First-principles data

* Ta-doped 2H-WSe₂ (P63/mmc, 12.5% of W sites substituted, 2.0×10²¹ cm⁻³), layered crystal in bulk form, neutral dopant superlattice, r2SCAN+rVV10 cell parameters of the undoped host, SOC excluded: HSE06 on r²SCAN+rVV10 geometries (remark: this method missed its lab check; the sampled k-points may miss some valleys) free-hole optical mass m_opt 0.797 m_0, plasma energy E_p without background dielectric screening 1.87 eV
* 2H-WS2 (P63/mmc) with Ta on 2% of the W sites (3.7×10²⁰ cm⁻³), bulk layered crystal, periodic array of neutral dopants, at the undoped r2SCAN+rVV10 lattice, no spin-orbit coupling: TASK on r²SCAN+rVV10 geometries (remark: the same calculation in HSE06 missed its lab check) free-hole optical mass m_opt 0.695 m_0, plasma energy E_p without background dielectric screening 0.854 eV
* Si (Fd-3m) with In on 1.56% of the Si sites (7.7×10²⁰ cm⁻³), periodic array of neutral dopants, at the undoped r2SCAN lattice, no spin-orbit coupling: LAK on r²SCAN geometries (remark: the same calculation in HSE06 missed its lab check; the mass is rough, as the band is strongly mixed) free-hole optical mass m_opt 0.401 m_0, plasma energy E_p without background dielectric screening 1.63 eV
* 3C-SiC (space group F-43m) doped with 3.0×10²¹ cm⁻³ B occupying 6.25% of the C sites, neutral dopants in a periodic supercell, undoped r2SCAN lattice parameters, without SOC: TASK on r²SCAN geometries (remark: the same calculation in HSE06 missed its lab check; the mass is rough, as the band is strongly mixed) free-hole optical mass m_opt 0.690 m_0, plasma energy E_p without background dielectric screening 2.46 eV
* Al-substituted SiGe (F-43m, 3.7% Al occupancy on the Si site, 8.7×10²⁰ cm⁻³), ordered alloy supercell, periodic charge-neutral doping, pristine r2SCAN lattice constants, SOC not included: DFT-r2SCAN (remark: the same calculation in HSE06 missed its lab check) free-hole optical mass m_opt 0.331 m_0, plasma energy E_p without background dielectric screening 1.90 eV
* P63mc 4H-SiC with 0.781% substitution of Si by Ga (3.8×10²⁰ cm⁻³), neutral dopant in a periodic supercell, hexagonal site with 4 C neighbors, undoped r2SCAN lattice parameters, 3m site symmetry, without SOC: DFT-r2SCAN (remark: the same calculation in HSE06 missed its lab check; another form is close in energy, and other methods may prefer it; the mass is rough, as the band is strongly mixed) free-hole optical mass m_opt 1.22 m_0, plasma energy E_p without background dielectric screening 0.654 eV
* aluminum-doped Si₃Ge (P-4m2) containing 7.5×10²⁰ cm⁻³ of substitutional Al_Ge (6.25% of that sublattice), ordered alloy supercell, periodic charge-neutral doping, pristine r2SCAN lattice constants, SOC not included: HSE06 on r²SCAN geometries (remark: this method missed its lab check) free-hole optical mass m_opt 0.348 m_0, plasma energy E_p without background dielectric screening 1.73 eV
* Si₃Ge:B (P-4m2, 12.5% of Ge sites, [B] = 1.5×10²¹ cm⁻³), ordered alloy supercell, periodic charge-neutral doping, pristine r2SCAN lattice constants, SOC not included: HSE06 on r²SCAN geometries (remark: this method missed its lab check) free-hole optical mass m_opt 0.376 m_0, plasma energy E_p without background dielectric screening 2.35 eV
* In-substituted SiGe (F-43m, 1.56% In occupancy on the Si site, 3.7×10²⁰ cm⁻³), ordered alloy supercell, periodic charge-neutral doping, pristine r2SCAN lattice constants, SOC not included: LAK on r²SCAN geometries (remark: the same calculation in HSE06 missed its lab check) free-hole optical mass m_opt 0.347 m_0, plasma energy E_p without background dielectric screening 1.21 eV
* hexagonal 2H-MoSe₂ (P63/mmc) with Se sites 2.08% occupied by P (6.7×10²⁰ dopants/cm³), layered crystal in bulk form, neutral dopant superlattice, r2SCAN+rVV10 cell parameters of the undoped host, SOC excluded: r²SCAN on r²SCAN+rVV10 geometries (remark: the same calculation in HSE06 missed its lab check; the sampled k-points may miss some valleys) free-hole optical mass m_opt 1.04 m_0, plasma energy E_p without background dielectric screening 0.942 eV
* hexagonal 2H-WS₂ (P63/mmc) with W sites 4.17% occupied by Ta (7.7×10²⁰ dopants/cm³), layered crystal in bulk form, neutral dopant superlattice, r2SCAN+rVV10 cell parameters of the undoped host, SOC excluded: r²SCAN on r²SCAN+rVV10 geometries (remark: the same calculation in HSE06 missed its lab check) free-hole optical mass m_opt 0.810 m_0, plasma energy E_p without background dielectric screening 1.14 eV
* Ta-doped 2H-MoS₂ (P63/mmc, 12.5% of Mo sites substituted, 2.3×10²¹ cm⁻³), layered crystal in bulk form, neutral dopant superlattice, r2SCAN+rVV10 cell parameters of the undoped host, SOC excluded: LAK on r²SCAN+rVV10 geometries (remark: the same calculation in HSE06 missed its lab check; the band is ill-defined at some k-points) free-hole optical mass m_opt 0.927 m_0, plasma energy E_p without background dielectric screening 1.85 eV
* hexagonal 2H-WS₂ (P63/mmc) with S sites 1.56% occupied by As (5.7×10²⁰ dopants/cm³), layered crystal in bulk form, neutral dopant superlattice, r2SCAN+rVV10 cell parameters of the undoped host, SOC excluded: LAK on r²SCAN+rVV10 geometries (remark: the same calculation in HSE06 missed its lab check) free-hole optical mass m_opt 0.773 m_0, plasma energy E_p without background dielectric screening 1.01 eV
* hexagonal 2H-WS₂ (P63/mmc) with S sites 1.56% occupied by P (5.7×10²⁰ dopants/cm³), layered crystal in bulk form, neutral dopant superlattice, r2SCAN+rVV10 cell parameters of the undoped host, SOC excluded: LAK on r²SCAN+rVV10 geometries (remark: the same calculation in HSE06 missed its lab check) free-hole optical mass m_opt 0.778 m_0, plasma energy E_p without background dielectric screening 1.01 eV
* SiGe (F-43m) with Ga on 1.56% of the Ge sites (3.7×10²⁰ cm⁻³), ordered alloy, periodic array of neutral dopants, at the undoped r2SCAN lattice, no spin-orbit coupling: DFT-r2SCAN (remark: the same calculation in HSE06 missed its lab check) free-hole optical mass m_opt 0.302 m_0, plasma energy E_p without background dielectric screening 1.29 eV
* Si3Ge (P-4m2) with Al on 1.56% of the Ge sites (1.9×10²⁰ cm⁻³), ordered alloy, periodic array of neutral dopants, at the undoped r2SCAN lattice, no spin-orbit coupling: TASK on r²SCAN geometries (remark: the same calculation in HSE06 missed its lab check) free-hole optical mass m_opt 0.293 m_0, plasma energy E_p without background dielectric screening 0.942 eV
* hexagonal 2H-WSe₂ (P63/mmc) with W sites 3.12% occupied by Nb (5.0×10²⁰ dopants/cm³), layered crystal in bulk form, neutral dopant superlattice, r2SCAN+rVV10 cell parameters of the undoped host, SOC excluded: r²SCAN on r²SCAN+rVV10 geometries (remark: the same calculation in HSE06 missed its lab check; the sampled k-points may miss some valleys) free-hole optical mass m_opt 0.914 m_0, plasma energy E_p without background dielectric screening 0.872 eV
* Al-doped 4H-SiC (P6₃mc, 1.3×10²¹ cm⁻³, 2.78% of Si sites substituted), neutral dopant in a periodic supercell, hexagonal site with 4 C neighbors, undoped r2SCAN lattice parameters, 3m site symmetry, without SOC: TASK on r²SCAN geometries (remark: the same calculation in HSE06 missed its lab check; another form is close in energy, and other methods may prefer it) free-hole optical mass m_opt 1.10 m_0, plasma energy E_p without background dielectric screening 1.30 eV
* aluminum-doped Si₃Ge (P-4m2) containing 7.5×10²⁰ cm⁻³ of substitutional Al_Si (2.08% of that sublattice), ordered alloy, periodic array of neutral dopants, site beside 2 Si and 2 Ge, at the undoped r2SCAN lattice, site symmetry mm2, no spin-orbit coupling: DFT-r2SCAN (remark: the same calculation in HSE06 missed its lab check; another form is close in energy, and other methods may prefer it) free-hole optical mass m_opt 0.351 m_0, plasma energy E_p without background dielectric screening 1.72 eV
* Tl-doped Si (Fd-3m, 7.7×10²⁰ cm⁻³, 1.56 at.% substitutional Tl), neutral dopants in a periodic supercell, undoped r2SCAN lattice parameters, without SOC: LAK on r²SCAN geometries (remark: the same calculation in HSE06 missed its lab check; the mass is rough, as the band is strongly mixed) free-hole optical mass m_opt 0.402 m_0, plasma energy E_p without background dielectric screening 1.63 eV
* Si3Ge (P-4m2) with Al on 2.08% of the Ge sites (2.5×10²⁰ cm⁻³), ordered alloy, periodic array of neutral dopants, at the undoped r2SCAN lattice, no spin-orbit coupling: LAK on r²SCAN geometries (remark: the same calculation in HSE06 missed its lab check) free-hole optical mass m_opt 0.339 m_0, plasma energy E_p without background dielectric screening 1.01 eV
* 3C-SiC (space group F-43m) doped with 1.8×10²¹ cm⁻³ B occupying 3.7% of the Si sites, neutral dopants in a periodic supercell, undoped r2SCAN lattice parameters, without SOC: TASK on r²SCAN geometries (remark: the same calculation in HSE06 missed its lab check) free-hole optical mass m_opt 0.680 m_0, plasma energy E_p without background dielectric screening 1.91 eV
* F-43m SiGe with [Al_Si] = 1.5×10²¹ cm⁻³ (6.25% of Si sites), ordered alloy supercell, periodic charge-neutral doping, pristine r2SCAN lattice constants, SOC not included: DFT-r2SCAN (remark: the same calculation in HSE06 missed its lab check) free-hole optical mass m_opt 0.353 m_0, plasma energy E_p without background dielectric screening 2.39 eV
* 3C-SiC (space group F-43m) doped with 1.8×10²¹ cm⁻³ Al occupying 3.7% of the Si sites, neutral dopants in a periodic supercell, undoped r2SCAN lattice parameters, without SOC: LAK on r²SCAN geometries (remark: the same calculation in HSE06 missed its lab check) free-hole optical mass m_opt 0.795 m_0, plasma energy E_p without background dielectric screening 1.76 eV